| Crystal | Case | Theory | Remark | Result |
|---|---|---|---|---|
| free-standing (001) slab of antipolar orthorhombic (Pbca) HfO2 with 6 cation layers | planes indexed in a 10.0 × 5.2 × 5.0 Å lattice, strained by +3% along both in-plane axes, bare surfaces | PBEsol on r2SCAN+rVV10 geometries | not checked against measurements | surface formation energy (mean of both faces, relative to the equally strained crystal) 1.69 J/m²; energy relative to the unstrained bulk monoclinic (P21/c) phase 612.4 meV per cation; ΔE_bulk of the parent crystal at the same strain vs. the strain-free m-phase (P21/c) 127.9 meV per cation; abs. face-to-face vacuum-level offset 0.00 eV |
| freestanding ZrO2 membrane with (010) faces and 4 cation layers, derived from the polar oIII polymorph (Pca2_1) | bulk polarization along c, pristine surfaces | HSE06 on r2SCAN+rVV10 geometries | not checked against measurements | surface formation energy (mean of both faces) 1.73 J/m²; energy with respect to the bulk monoclinic (P21/c) phase 784.4 meV per cation; bulk energy difference ΔE, parent phase minus monoclinic (P21/c) phase 62.7 meV per cation; abs. face-to-face vacuum-level offset 0.00 eV |
| freestanding (001)-oriented tetragonal Hf0.5Zr0.5O2 (P42/nmc) thin film with a thickness of 2 cation layers | indexed on a 3.6 × 3.6 × 5.2 Å cell, Hf and Zr in alternate planes, in-plane lattice relaxed, with areas as cut, bare, held to its symmetry | LDA on r2SCAN+rVV10 geometries | not checked against measurements; keeps its phase only while its symmetry is held | surface formation energy (mean of both faces) 0.97 J/m²; energy with respect to the bulk monoclinic (P21/c) phase 857.5 meV per cation; abs. face-to-face vacuum-level offset 0.00 eV |